{"compound": "dissociation of adsorbed Ir(CH₂CHCH₂)(CO)₃ into adsorbed Ir(CH₂CCH₂)(CO)₃ and H on H-precovered Ir(211) (5.5 H atoms per nm²)", "system": "slab cell with a surface area of 1.82 nm²", "method": "RPBE//rev-vdW-DF2", "remark": "an adsorbed state may be short-lived; it may split as it lands", "energy barrier for the surface reaction from the adsorbed initial state [eV]": 0.69}